Computed values

## PtTeSe4 (space group P-1), sheet, 3 layers
TM results
remark: doubtful
mean electron effective mass: 0.46 electron masses

## cubic titanium diselenide (TiSe2) (space group No. 227)
optB86b-vdW results
remark: doubtful: it includes the strain energy of another functional's geometry
formation energy: -1.1 eV per atom